Computed values

## I-42d ZnSnP2 (100)/I-42d ZnGeAs2 (100) heterojunction, coincidence cell 2
r2SCAN+rVV10 with HSE06 band edges results
remark: not checked against measurements
valence-band edge of ZnSnP2 above that of ZnGeAs2: -0.49 eV
conduction-band edge of ZnSnP2 above that of ZnGeAs2: 0.21 eV